[r2SCAN on HSE06 geometries] 4H-CSi, Be incorporated on the C sublattice, 4H polytype, charge +1, spin 3/2, on the quasi-cubic site of C, about C3v symmetry, nucleus: C with 4 Si at 1.87 to 1.89 Å, 3.12 Å from the atom with the most spin, mean of 6 alike (remark: this charge is never the stable one; in a test radical the isotropic part was over 25% off the all-electron value): isotropic HFCC for ¹³C = 7.59 MHz, ¹³C anisotropic hyperfine parameter b (A∥ = a + 2b) = 2.53 MHz
[DD-PBE0 on HSE06 geometries] C in Fd-3m, cubic, substitutional Pd dopant, charge +1, spin 1/2, about C3v symmetry, nucleus: C with 3 C at 1.49 Å and 1 Pd at 1.86 Å, with the most spin: isotropic HFCC for ¹³C = 58.8 MHz, ¹³C anisotropic hyperfine parameter b (A∥ = a + 2b) = 53.7 MHz, net unpaired spin inside the atomic Voronoi polyhedron = 0.420 electrons